Computed values

We ran r²SCAN on cubic Al3Sc (scandium trialuminide) (Pm-3m) (L12 structure, in tension along [110], other stresses relaxed) and found that its separation of the aluminum–scandium neighbours most extended by the load at 12.5% applied tensile strain is 3.248 Å, its separation of the aluminum–scandium neighbours most extended by the load at 15% applied tensile strain is 3.320 Å, its separation of the aluminum–scandium neighbours most extended by the load at 17.5% applied tensile strain is 3.392 Å, its separation of the aluminum–scandium neighbours most extended by the load at 20% applied tensile strain is 3.464 Å and its separation of the aluminum–scandium neighbours most extended by the load at 22.5% applied tensile strain is 3.537 Å.
We ran transition-state theory on optB88-vdW//r2SCAN+rVV10 on the reaction Cl* + Ge2H6 → H* + GeH2(GeH3)Cl on 2×1-reconstructed Si(100) with both atoms of each dimer terminated by one Cl apiece (1.18 nm² cell, gas at 10 Pa) (remark: r2SCAN+rVV10 missed its lab check on sticking probabilities) and found that its Arrhenius activation energy E_a with the adsorbed state as initial state, T = 250 °C is 1.39 eV, its log10 of the first-order rate constant for reaction of the adsorbed species, in s⁻¹, at 250 °C is -2.0, its log10 of the rate constant of the reverse reaction in s⁻¹ at 250 °C is 2.7 and its base-10 logarithm of the reactive sticking coefficient, 250 °C is -15.2.
We ran CCSD(T)//ωB97X-D3(BJ) on the gas-phase dissociative ionization e⁻ + Nb(NtBu)H3 → NbH3 + NtBu⁺ (rearranged) + 2 e⁻ (remark: not checked against measurements; some of this molecule's thresholds have a large triples correction; a structure keeps a stray imaginary mode) and found that its thermochemical reaction threshold ΔE(0 K) is 12.48 eV.
We ran GGA-PBEsol on anatase-type TiO2 doped with 1 Ti-site Sc and 1 O-site F per 16 formula units (lowest arrangement found, stress-free, space group Pmm2, the ideal anatase cell's axes a ≤ b, single domain at 0 K and fixed strain) (remark: the same calculation in r2SCAN+rVV10 missed its lab check) and found that its Tr(ε_static)/3 is 53.6, its a-axis static dielectric constant is 57.2, its static dielectric tensor component ε_bb is 76.6 and its static k value in the c direction is 27.1.
We ran optB88-vdW//rev-vdW-DF2 on Ru(cyclo[C(CHCH3)CHCHCHCH])(dmpd) adsorbed on Ru(10-11) (dmpd: 2,4-dimethylpentadienyl) (remark: the same calculation in rev-vdW-DF2 missed its lab check; close to its periodic image, so may depend on the cell's size; some starts fell apart, so it may be short-lived) and found that its formation energy, ΔE_form, using solid Ru, CH4 gas and H2 gas as references is 10.09 eV.
We ran rev-vdW-DF2 on SiMeCl3 adsorbed on bare Rh(111) (coverage 1.01 per nm², reacted: split into SiCH3Cl2 (on Rh) and Cl (on Rh), 1 Si-Cl bond opened) (remark: the same calculation in r2SCAN+rVV10 missed its lab check; other products may be lower) and found that its reactive adsorption energy relative to the gas-phase molecule (negative = exothermic) is -2.31 eV.
When interstitial Na in YAG (Y3Al5O12) (Ia-3d) is calculated with HSE (remark: a lower state may be missing; the carriers may be the host's own; this method missed its lab check on levels), the ZPL for capture of a valence-band hole (initial charge state 0) is 5.99 eV, the structural relaxation energy after a defect of charge 0 captures a hole is 1.07 eV, the avg. phonon energy (h⁺ capture at q = 0) is 61 meV, the lower limit on the Huang–Rhys factor for hole capture by a center of charge 0 is 17.6, the classical activation energy for non-radiative capture of a hole by the defect with charge 0 is 5.68 eV and the emission peak energy for radiative hole capture in charge state 0 is 4.92 eV.
We ran r2SCAN+rVV10 on the reaction Si-O + HF → Si-F + H-O of one molecule with one Si-O bond in low-density a-SiO2 (at one 1.62 Å bond picked as typical, with the attacked Si bonded to 4 O, and the leaving O to 2 Si at an angle of 129° to the bond) (remark: this method missed its lab check on reaction energies; the glass is a bond-switching model) and found that its energy of reaction from the separated gas molecule and glass, negative when energetically favored is 0.21 eV.
We ran r2SCAN+rVV10 on an isolated slab with 10 metal-atom layers built from bulk ferroelectric Pca21 ZrO2 in the (111) orientation (polar axis c, with 1 × (F⁻ added on the positive face and O replaced by F on the negative face) per 46 Å² cell) (remark: not checked against measurements) and found that its average bond length in cation layer 1 from the positive polar surface is 2.139 Å, its average bond length in cation layer 2 from the positive polar surface is 2.148 Å, its average bond length in cation layer 3 from the positive polar surface is 2.149 Å, its average bond length in cation layer 4 from the positive polar surface is 2.148 Å, its average bond length in cation layer 5 from the positive polar surface is 2.148 Å and its average bond length in cation layer 6 from the positive polar surface is 2.148 Å.
We ran r2SCAN-D4//ωB97X-D3(BJ) on the gas-phase ion-pair formation e⁻ + GaMe3(AsH3) → GaMe3⁻ + AsH3⁺ + e⁻ (remark: not checked against measurements) and found that its thermochemical reaction threshold ΔE(0 K) is 10.01 eV.
We ran harmonic transition-state theory on optB88-vdW//rev-vdW-DF2 on the reaction CH3Cl* → CH3* + Cl* on Al-terminated γ-TiAl(110) (remark: the same calculation in rev-vdW-DF2 missed its lab check on barriers; the program warned about an electronic state) and found that its log10 k_f(200 °C) in s⁻¹ is 5.0, its log10 k_f(300 °C) in s⁻¹ is 6.3, its log10 k_f(400 °C) in s⁻¹ is 7.2, its log10 of the site-normalized backward rate constant in s⁻¹ at unit coverages, 300 °C is -5.7 and its log10 γ at 300 °C, γ = reaction probability per gas-surface collision is -5.2.
When trivalent Si center back-bonded to two N atoms and one O atom near the Si(001)/Si2N2O interface (3.5 Å into the amorphous Si2N2O from interface 1, total charge 0, reaction: Si• + H2O → Si-OH + H) is calculated with HSE (remark: one path at one site in one model; the released atom ends up bonded, not free; not checked against measurements), the ΔE_IS vs. DB⁰ + H2O(g) is 0.06 eV, the energy of the transition state with respect to the neutral dangling bond plus free H2O is 1.23 eV and the final-state energy relative to the isolated neutral dangling bond and gas-phase H2O is -0.01 eV.
We ran DD-PBE0 on HSE06 geometries on a C(Si)-B(Si) pair in beta-silicon nitride (P63/m) (charge +1, spin 1, about Cs symmetry, nucleus: B with 4 N at 1.55 to 1.61 Å, part of the defect, 1.61 Å from the atom with the most spin) and found that its isotropic ¹¹B hyperfine coupling constant is -14.5 MHz, its dipolar hyperfine coupling T of ¹¹B (A∥ = a_iso + 2T) is 2.74 MHz, its ¹¹B quadrupolar coupling constant C_Q is 1.02 MHz and its atomic spin population (Voronoi partitioning) is -0.018 electrons.
When P(Ge) in argutite (germania) (with chemical potentials relative to the elements of 0 eV for P and 0 eV for Ge) is calculated with r2SCAN with HSE06 band edges (remark: not checked against measurements), the formation energy E_f of the defect with charge +1 for a Fermi level at the top of the valence band is -2.21 eV and the defect formation energy at mid-gap is -0.33 eV.
When wz-Al0.75Sc0.25N with a cation-site La concentration of 16.7% ((0001) film at +2% biaxial strain, one quasi-random Al28Sc12La8N48 cell, single domain) is calculated with r²SCAN (remark: not checked against measurements), the stiffness matrix element C11 is 205 GPa, the stiffness matrix element C12 is 113 GPa, the stiffness matrix element C13 is 108 GPa, the stiffness matrix element C33 is 185 GPa and the stiffness matrix element C44 is 76 GPa.
We ran r²SCAN on Ti at an W site in a-W2N (mean over sites) (remark: not checked against measurements; a learned potential made the glass; sites were chosen for an easy hop of the host's atom) and found that its defect-pair binding energy with a neighbouring V_W (positive: attractive, negative: repulsive) is 0.03 eV and its activation energy of the vacancy hop relative to that of W itself (difference in barriers minus vacancy binding) is -0.99 eV.
We ran r2SCAN+rVV10 on tricarbonyl(trimethylenemethane)ruthenium adsorbed on a full inhibitor layer of butylamine (bound by BuNH2 → C4H10N* + ½ H2; 5.6 per nm²), less one molecule per cell, on pristine TiN(100) (1.78 nm² cell) (remark: its electronic state is in doubt) and found that its minimum interatomic distance between O of the adsorbed molecule and H of the inhibitor layer is 2.51 Å, its vertical distance of the precursor's Ru above the undisturbed layer's highest heavy atom is 1.7 Å and its net Bader charge of the adsorbed molecule is -0.01 e.
We ran ωB97M-V/C-PCM//B3LYP-D4 on the aqueous Si–O cleavage reaction between NH2OH (reacting at its O site) and Si(OSiH3)F2-OSiH3 (a molecular model of SiO2) (3 further explicit waters, etchant at 1 mol/L, associative path) (remark: this method missed its lab check) and found that its complexation free energy at 25 °C (reactant complex minus separated reactants) is 30.0 kJ/mol, its ΔG‡(TS1) vs. separated reactants (Si–O formation, 25 °C) is 50.3 kJ/mol, its Gibbs free energy of the first intermediate (adduct) relative to the separated reactants at 25 °C is 8.6 kJ/mol, its Gibbs free energy of TS2 (Si–O bond formation) relative to the separated reactants at 25 °C is 31.3 kJ/mol, its ΔG of the second intermediate vs. separated reactants (adduct, 25 °C) is 26.9 kJ/mol and its Gibbs energy ΔG of transition state 3 (involving 3 hydrogen transfers) at 25 °C referenced to the reactants at infinite separation is 63.0 kJ/mol.
When cubic Nb (niobium) (Im-3m) (in shear on (112) along [-1-11], other stresses relaxed) is calculated with r²SCAN (remark: the structure may change to another form before the highest stress), the normal strain ε_n across the shear plane at γ = 2.4% is -1.8 %, the normal strain ε_n across the shear plane at γ = 3% is -2.3 %, the normal strain ε_n across the shear plane at γ = 3.5% is -2.4 %, the normal strain ε_n across the shear plane at γ = 5.2% is -2.4 %, the normal strain ε_n across the shear plane at γ = 7% is -2.2 % and the normal strain ε_n across the shear plane at γ = 10.5% is -1.8 %.
We ran harmonic transition-state theory on RPBE//rev-vdW-DF2 on the reaction NiCp(NO)* + H* → Ni(NO)* + CpH* on Si-terminated NiSi2(111) (remark: a much lower path may exist) and found that its common logarithm of the rate constant of the forward reaction in s⁻¹ per site, at 200 °C and unit coverages is 0.2, its common logarithm of the rate constant of the forward reaction in s⁻¹ per site, at 300 °C and unit coverages is 2.7, its common logarithm of the rate constant of the forward reaction in s⁻¹ per site, at 400 °C and unit coverages is 4.4 and its log10 of the site-normalized backward rate constant in s⁻¹ at unit coverages, 300 °C is -1.4.
When an O(i)-Si(Y) pair in cubic yttria (Ia-3) (charge +1, on the Y site with 6 O at 2.25 to 2.33 Å) is calculated with r²SCAN, the net Bader charge of one oxygen atom located 0.9 Å from the centre of the defect is -0.88 e, the net Bader charge of one oxygen atom located 1.9 Å from the centre of the defect is -1.56 e, the net Bader charge of one oxygen atom located 2.0 Å from the centre of the defect is -1.59 e, the net Bader charge of one oxygen atom located 2.1 Å from the centre of the defect is -0.77 e, the net Bader charge of one oxygen atom located 2.3 Å from the centre of the defect is -1.59 e and the net Bader charge of one oxygen atom located 2.8 Å from the centre of the defect is -1.42 e.
We ran r2SCAN+rVV10 on the alpha-PbO2-type polymorph of TiO2 with 1 gallium and 1 vanadium co-substituted for titanium in every 8 formula units (lowest arrangement found, stress-free, space group P1) (remark: not checked against measurements; the α-PbO2-type cell's phonons weren't tested) and found that its mean titanium–ligand distance is 1.934 Å, its ECN of Ti is 5.4, its mean vanadium–ligand distance is 1.805 Å, its ECN of V is 4.5, its mean gallium–ligand distance is 1.977 Å and its ECN of Ga is 5.9.
When the reaction of adsorbed MoNCl3 with adsorbed H to produce adsorbed MoNCl2 and HCl on the Mo/N-terminated (001) surface of β-Mo2N is calculated with RPBE//rev-vdW-DF2 (remark: this method puts whole depositions too far uphill), the reaction energy relative to isolated adsorbed species, without coadsorbate interactions is 1.91 eV.
When (cyclopentadienyl)tris(dimethylamido)hafnium adsorbed on a full inhibitor layer of methanethiol (bound by MeSH → CH3S* + ½ H2; 8.1 per nm²) on bare (110) face of tungsten (1.48 nm² cell, gas at 10 Pa) is calculated with transition-state theory on rev-vdW-DF2//r2SCAN+rVV10 (remark: not checked against measurements; with estimated vibrations), the common logarithm of the fraction of sites occupied by the intact molecule at equilibrium at 250 °C, disregarding reactions is -10.1.
When a neutral B atom interacting with a neutral Bi atom in vacuum (lowest electronic state found, spin-unrestricted) is calculated with scalar-relativistic r2SCAN, the expectation value of the total spin-squared operator S² at r = 0.5 Å is 0.00, the expectation value of the total spin-squared operator S² at r = 0.6 Å is 0.00, the expectation value of the total spin-squared operator S² at r = 0.7 Å is 0.00, the expectation value of the total spin-squared operator S² at r = 0.8 Å is 0.00, the expectation value of the total spin-squared operator S² at r = 0.9 Å is 0.00 and the expectation value of the total spin-squared operator S² at r = 1 Å is 0.00.
We ran HSE06 (relaxed in HSE06) on interstitial O in amorphous In-Zn oxide (In:Zn = 1:2) (at a site where it rests at charge 0 as a peroxide ion, with O bonded to Zn at 2.00 Å, Zn at 2.07 Å, In at 2.24 Å, and O bonded to In at 2.19 Å, In at 2.51 Å) (remark: a learned potential made the glass; not checked against measurements, and a related check on crystals missed; one site in one model; a lower form of another sort isn't counted) and found that its U_eff is -1.47 eV.
We ran rev-vdW-DF2 on the reaction CH2C(CH2)N* → CH2CN* + CH2* on Ni/Si-terminated NiSi(111) (remark: this method missed its lab check; the surface itself rearranges) and found that its energy barrier for the surface reaction from the adsorbed initial state is 1.95 eV.
We ran LAK on r2SCAN geometries on Si3Ge in the P-4m2 structure with 12.5% Bi occupancy of the Ge sublattice (1.5×10²¹ cm⁻³) (ordered alloy, periodic array of neutral dopants, at the undoped r2SCAN lattice, no spin-orbit coupling) (remark: the same calculation in HSE06 missed its lab check) and found that its m*_opt ∥ c (undoped host, rigid bands, same n) is 0.508 m_e and its basal-plane (⊥ c) electron conductivity mass of the pristine host under equivalent rigid-band n-type doping is 0.457 m_e.
When a Zn atom (bonded to 4 O; 2.88 Å from the defect) at interstitial H (charge +1; as a hydroxyl; nearest metals Ga at 2.4 Å, In at 2.7 Å, Ga at 2.8 Å, Zn at 2.9 Å and Ga at 2.9 Å) in reduced-density amorphous InGaZnO4 (ρ = 5.53 g cm⁻³) is calculated with LAK on r2SCAN geometries (remark: such values missed their lab check; a learned potential made the glass), the ⁶⁷Zn NMR quadrupolar coupling parameter C_Q is -11.9 MHz.
We ran r2SCAN with HSE06 band edges on Mg(Ta) in ferroelectric lithium tantalate (R3c) (remark: the carriers may be the host's own; a charge may not be stable; the host's gap is unsure; the carriers probably lie mostly on the host's atoms) and found that its transition level (3+/+) above E_v is 0.93 eV and its transition level (3+/+) below E_c is 4.51 eV.
When Si (Fd-3m) with Bi on 0.781% of the Si sites (3.9×10²⁰ cm⁻³) (periodic array of neutral dopants, at the undoped r2SCAN lattice, no spin-orbit coupling) is calculated with HSE06 on r2SCAN geometries (remark: this method missed its lab check), the E_F relative to the VB edge is 1.258 eV, the electron optical effective mass is 0.334 m_e and the bare plasma energy is 1.26 eV.
When gaseous InH2(OSiMe3) (name: dihydrido(trimethylsiloxo)indium) is calculated with ωB97M-V//ωB97X-D3(BJ), the C 2p character of the orbital vacated on vertical ionization is 42 %, the O 2p character of the orbital vacated on vertical ionization is 37 %, the H 1s character of the orbital vacated on vertical ionization is 9 %, the Si 3p character of the orbital vacated on vertical ionization is 4 %, the ionized-orbital character not attributable to occupied free-atom shells (vertical ionization) is 4 % and the √⟨r²⟩ of the orbital emptied upon vertical ionization is 2.1 Å.